First-principles data

formula	space group	case	functional	result
Cd3Zn3Se3TeS2	Cm, no. 8	-	GGA-PBEsol	harmonic mean of the directional hole effective masses 0.232 m_0; alloy formation enthalpy from the R3m parent compounds CdZnSeTe and CdZnSeS -2.325 meV atom⁻¹
Sn2SSe3	Cm, no. 8	nanosheet, 2-layer-thick film	PBE+D3(BJ)	harmonic mean of the directional hole effective masses 0.350 m_0